Calculated properties

With DFT (PBEsol), we obtain for monoclinic SnSi<sub>5</sub>Ge<sub>6</sub> [Cm, no. 8] (under uniaxial strain of +0.5% in the [010] direction) a computed band gap of 0.27 eV. Calculations on tetragonal SrCaHf<sub>2</sub>O<sub>6</sub> [I-42m, no. 121] (-3.6% isotropic strain within the (001) plane) with DFT (LDA) yield a computed band gap of 4.05 eV. With optB88-vdW, we obtain for Ca2CdZnO4 [P4/mmm] a computed band gap of 0.15 eV. Calculations on tetragonal Pd<sub>3</sub>Cu [I4/mmm, no. 139] with DFT (r2SCAN) yield a computed band gap of 0.00 eV.